Computed values

r2SCAN+rVV10 with HSE06 band edges run on CsHoCdTe3 (space group Cmcm), missing Cd atom (VCd) (remark: 4f levels left out) finished: transition level above valence band (-1/-2) = 0.77 eV, transition level below conduction band (-1/-2) = 1.43 eV
DD-RSH-CAM run on Ba2Sn (space group Pnma), missing Sn atom (VSn) (remark: further charges may be stable) finished: transition level above valence band (+2/+1) = 0.22 eV, transition level below conduction band (+2/+1) = 0.02 eV, transition level above valence band (+1/0) = 0.24 eV, transition level below conduction band (+1/0) = 0.00 eV
r2SCAN run on zinc-blende SiGe (space group F-43m), P dopant on a Si site paired with a P dopant on a Si site (PSi–PSi), atomically ordered alloy (remark: P_Si–P_Si(+2) can rearrange into a lower defect; P_Si–P_Si can rearrange into a lower defect) finished: transition level above valence band (+2/+1) = 0.64 eV
r2SCAN+rVV10 with HSE06 band edges run on CuHg2AlTe4 (space group Pmn21), missing Cu atom (VCu) finished: transition level above valence band (0/-1) = 0.03 eV, transition level below conduction band (0/-1) = 0.98 eV
r2SCAN with HSE06 band edges run on CaB4O7 (space group Pmn21), interstitial O (remark: further charges may be stable) finished: transition level above valence band (+1/0) = 1.61 eV, transition level below conduction band (+1/0) = 6.98 eV, transition level above valence band (0/-1) = 4.15 eV, transition level below conduction band (0/-1) = 4.44 eV, transition level above valence band (-1/-2) = 4.47 eV, transition level below conduction band (-1/-2) = 4.12 eV
PBE0 run on monoclinic HfO2 (space group P21/c), Sr dopant on a Hf site paired with an Al dopant on a Hf site (SrHf–AlHf) (remark: the host may rearrange around Al_Hf–Sr_Hf(-1)) finished: transition level above valence band (-1/-3) = 2.39 eV
DD-RSH-CAM run on BaHfN2 (space group P4/nmm), K on Ba's site finished: transition level above valence band (0/-1) = 0.26 eV, transition level below conduction band (0/-1) = 2.35 eV
HSE06 run on CuIn3P2Te2 (space group P-4m2), Te-on-P antisite (TeP) finished: transition level above valence band (+1/0) = 0.80 eV, transition level below conduction band (+1/0) = 0.00 eV
HSE06 run on Hf3TiO8 (space group I-42m), native O interstitial (O_i) finished: transition level above valence band (0/-2) = 2.52 eV, transition level below conduction band (0/-2) = 2.64 eV
r2SCAN run on bixbyite In2O3 (space group Ia-3), Mg on In's site next to Zn on In's site finished: transition level above valence band (0/-2) = 0.92 eV
HSE06 run on CuGaTeSe (space group Cc), missing Cu atom (VCu) finished: transition level above valence band (0/-1) = 0.04 eV, transition level below conduction band (0/-1) = 1.32 eV
r2SCAN with HSE06 band edges run on 4H-ZnS (space group P63mc), Cu dopant on a Zn site (CuZn), Wyckoff site 2b, x = 1/3, y = 2/3, z = 0.25 (remark: further charges may be stable) finished: transition level above valence band (0/-1) = 1.16 eV, transition level below conduction band (0/-1) = 2.25 eV [experiment: ZnS (phase not stated): defect level above the valence band = 1.3 eV (for Cu, acceptor, approximate); ZnS (zinc blende, F-43m): defect level above the valence band = 1.2 eV (for Cu, acceptor)]